First-principles data

copper silver sulfide(100) surface (Cmcm, No. 63), 5.8 Å thick / PBEsol / ionization potential: 5.45 eV
CdZnCl$_{2}$Br$_{2}$ (Cm, No. 8), 2D form, thickness of 2 layers / PBE+D3(BJ) / ionization potential: 7.21 eV
Hg2SeTe (R3m), (11-20) surface, 9.1 Å film / PBE / ionization potential: 5.16 eV
Ga$_{3}$P$_{2}$As(11$\bar{2}$0) surface (P3m1, No. 156), 3.9 Å thick / PBEsol / ionization potential: 5.45 eV